DFT results

| Crystal | System | Functional | Remark | Arithmetic mean of the F-Al ICOHP over added F atoms bonded to 1 Al [eV] | Mean F-Al bond order (ICOBI) for added F bonded to 1 Al |
|---|---|---|---|---|---|
| originally bare (1-102) face of alpha-Al2O3 after uptake of 8.2 HF molecules per square nanometer | 1.22 nm² cell | r2SCAN+rVV10 | from a provisional projection | -7.52 | 0.56 |